{"compound": "stannite Cu2ZnGeS4", "space_group": "I-42m", "system": "Nb substituting for Ge, 1 in 5", "method": "DFT (PBEsol)", "net spin magnetization integrated over the cell [μB]": 0.963, "maximum local spin moment [μB]": 0.521}
{"compound": "Hf4Zr3C2N5", "space_group": "Cm", "method": "DFT (r2SCAN)", "a [Å]": 5.623, "unit-cell parameter b [Å]": 3.246, "cell length c [Å]": 18.61}
{"compound": "ordered Hf₀.₂₅Zr₀.₂₅Ti₀.₅Si₂", "space_group": "Pmm2", "system": "neutral zirconium on the hafnium site (Zr_Hf), 48-atom supercell, elemental reference states", "method": "r²SCAN-L", "remark": "doubtful: it includes the strain energy of another functional's geometry", "energy of formation [eV]": -0.28}
{"compound": "Ni3Ti-type Pt₃Ti", "system": "substitutional germanium impurity at the titanium site (Ge_Ti) (site 2 of 2), 1 in every 12 substituted", "method": "DFT (PBEsol)", "ΔE_sub [eV]": 2.43}